Within HSE06, the F_C-P_Si associate in 4H-carborundum (4H polytype, charge +1, spin 1/2, on the hexagonal site of Si and the quasi-cubic site of C, about C1 symmetry, nucleus: F with 2 Si at 1.77 Å, part of the defect, 2.58 Å from the atom with the most spin) (remark: in a test radical the isotropic part was over 25% off the all-electron value) is found to have a principal fluorine-19 hyperfine coupling closest to zero of 389 MHz, a ¹⁹F hyperfine A-tensor eigenvalue with the second-largest absolute value of 402 MHz, a largest-magnitude principal value of the ¹⁹F hyperfine tensor of 519 MHz and a core spin-polarization component of the ¹⁹F isotropic HFCC of -21.5 MHz.
LaZnSn (P63/mmc) (after r2SCAN structural relaxation) was studied in LAK + Boltzmann transport with a constant mean free path (remark: the same calculation in r2SCAN missed its lab check; the mean Hall coefficient's sign depends on the scattering that is assumed), where its weak-field ordinary Hall coefficient at 295 K with the magnetic field along the a axis equals -26.4 ×10⁻¹⁰ m³/C, its RH (ordinary, B → 0, B ∥ c, T = 295 K, negative if electron-like) equals -5.86 ×10⁻¹⁰ m³/C and its ordinary Hall coefficient R0 in the weak-field limit at 295 K, averaged over directions (negative for electron-like carriers) equals -19.5 ×10⁻¹⁰ m³/C.
Ge_Sc in cubic scandium sesquioxide (Ia-3) (at the 8a Wyckoff position with 6 O nearest neighbours, average distance 2.12 Å) was studied in DD-RSH-CAM, where its closest germanium–oxygen distance, charge state +1 equals 1.93 Å, its off-center distance of the Ge dopant, charge state +1 equals 0.00 Å, its closest germanium–oxygen distance, charge state -1 equals 2.26 Å and its off-center distance of the Ge dopant, charge state -1 equals 0.01 Å.
A top Zr atom (originally bonded to already come out onto the surface, 6.4 Å from its site, and has 6 F) carrying 1 NMe2 (the surface has 1 F fewer) on F-terminated m-ZrO2(-111) (18.0 F nm⁻²) (rebuilt surface geometry, in-plane cell area 1.33 nm²) was studied in r²SCAN+rVV10 (remark: includes a rearrangement of the surface; the surface has many rebuilt forms, and lower ones may exist; the surface is metastable, as it has a lower form), where its atoms-in-molecules (AIM) Bader charge of Zr equals 2.67 e, its summed ligand Bader charge equals -0.40 e, its displacement of the Zr atom away from the surface equals -0.50 Å, its shortest Zr-surface bond distance, d_min equals 2.12 Å and its Nb(Zr–surface), remaining equals 4.
Si_In in indium monophosphide (InP) (N_defect = 1e20 cm^-3, charge state +1, free-carrier scattering omitted) was studied in r²SCAN + T-matrix and Boltzmann transport (remark: this method missed its lab check on dopants that give free carriers; the defect's scattering is probably a little low), where its lattice thermal conductivity κL at 300 K for a boundary mean free path of 20 nm equals 3.81 W/(m K), its lattice thermal conductivity κL at 300 K for a boundary mean free path of 100 nm equals 8.51 W/(m K) and its lattice thermal conductivity κL at 300 K for a boundary mean free path of 1000 nm equals 18.1 W/(m K).
Within r²SCAN+rVV10, Fe_3/Gr (energetically preferred 3D or upright adsorption geometry) is found to have a min. d(Fe–Fe), intracluster of 2.25 Å, a d_min to surface C of 2.25 Å, a total Bader charge of the cluster of 0.96 e, a Σm_Hirshfeld over the cluster atoms (spin only) of 8.9 μB and an energy to detach the cluster from the support with its shape held frozen (positive if bound) of 1.42 eV.
Within scalar-relativistic LDA, an isolated pair of neutral Mo and Pt atoms (lowest electronic state found, relative to the separate atoms) (remark: not checked against measurements) is found to have a potential energy of interaction with the atoms 0.8 Å apart of 676.2 eV, a potential energy of interaction with the atoms 0.9 Å apart of 400.6 eV and a potential energy of interaction with the atoms 1 Å apart of 240.6 eV.
An In atom (bonded to 5 O and 1 H; to 5 O without the defect; 1.78 Å from the defect) at an O vacancy holding one H (charge -1; as H on metal; the missing O was bonded to 1 In, 1 Ga and 2 Zn; nearest metals In at 1.8 Å, Zn at 2.0 Å, Zn at 2.3 Å, Ga at 2.7 Å and Ga at 3.5 Å) in amorphous In-Ga-Zn-O (In:Ga:Zn = 2:1:1) was studied in LAK on r²SCAN geometries (remark: such values missed their lab check, which had only other elements; a learned potential made the glass; it may ionize in a larger cell; metals trap two of the electrons, and in HSE06 such forms are almost never as stable as charge +1), where its QCC C_Q for In-115 equals -303 MHz.
gaseous RuCl2(CO)4 (name: tetracarbonyldichlororuthenium) was studied in ωB97X-D3(BJ), where its ZPE equals 1.013 eV.
Within HSE06 (relaxed in HSE06), interstitial F in amorphous In-Ga-Zn oxide (In:Ga:Zn = 1:3:6) (at a site where it rests at charge -1 as a fluoride ion, with F bonded to Zn at 2.00 Å, Zn at 2.14 Å, Zn at 2.30 Å, Fermi level at the conduction band minimum, against ½F2) (remark: a learned potential made the glass; not checked against measurements; one site in one model) is found to have a charged-state formation energy (q = -1) of -3.57 eV.
Within r2SCAN, Si dangling-bond defect of the Si_2O≡Si type near the interface of HfO2 on Si(001) (0.6 Å into the Si from interface 2, the lower (001) face of Si against HfO2, total charge 0, reaction: Si-H → bare Si + H in a nearby bond) (remark: one path at one site in one model; only H's modes are counted; the same calculation in HSE06 missed its lab check) is found to have a zero-point energy correction to the forward activation energy, with hydrogen of -0.054 eV, a ZPE(TS) − ZPE(initial state), D isotope of -0.039 eV, a zero-point contribution to the barrier of the back reaction with hydrogen of -0.049 eV, a zero-point correction to the reverse barrier with deuterium of -0.035 eV, a reaction ZPE change, products minus reactants, with ¹H of -0.006 eV and a ΔE_ZPE (reaction, D) of -0.004 eV.
Within ωB97M-V//r²SCAN+rVV10, the reaction SiH2CH3* + H* → SiH2* + CH4(g) (elimination from an adsorbed fragment; the group's CH3 leaves with the other site's H) at the two atoms of one dimer (Ge-SiH2CH3 and Ge-H) on otherwise hydrogen-covered silicon (001)-(2×1) surface (2.36 nm² surface cell) (remark: not checked against measurements; the path's product lies well above the lowest) is found to have an activation energy of the reverse reaction starting from the adsorbed products of 0.96 eV.
Within r²SCAN+rVV10, the etch step (*N)2SiF2 + H2O(g) → (*N)SiF2(OH) + *NH (H2O breaking the Si-N back bond; once the site has reacted with 1 HF; the site also has a dative bond to *NH) on NH2/NH-terminated a-Si3N4 (4.3 NH2 nm⁻², 4.3 NH nm⁻²) (at the Si that starts bonded to F at 1.64, F at 1.68, N at 1.86, N at 1.96 and N at 1.97 Å, whose 1.96 Å bond breaks, 1.16 nm² cell) (remark: one patch of a glass that a learned potential made; one site of one small amorphous model; the saddle covers only a later part of the step; the surface is metastable, as it has a lower form) is found to have a calculated transition-state bandgap of the thin slab with surface states of 3.33 eV.
Within B2GP-PLYP-D3(BJ)//ωB97X-D3(BJ), the gas-phase dissociative ionization e⁻ + NiHF → NiH⁺ + F + 2 e⁻ (remark: not checked against measurements) is found to have a reaction threshold energy from thermochemistry at 0 K of 12.89 eV.
Within r²SCAN-D4//ωB97X-D3(BJ), the gas-phase ion-pair formation e⁻ + Ga(OMe)2 → Ga(OMe)⁺ + OCH3⁻ + e⁻ (remark: not checked against measurements) is found to have a reaction threshold energy from thermochemistry at 0 K of 9.12 eV.
CH2(a) → CH(a) + H(a) on the Ni(111) facet was studied in harmonic transition-state theory on optB88-vdW//rev-vdW-DF2 (remark: the same calculation in rev-vdW-DF2 missed its lab check on barriers), where its log10(kf/s⁻¹) at 200 °C equals 10.5, its log10(kf/s⁻¹) at 300 °C equals 10.9, its log10(kf/s⁻¹) at 400 °C equals 11.3 and its log10(k_rev/s⁻¹) at 300 °C, per site at unit coverages equals 7.6.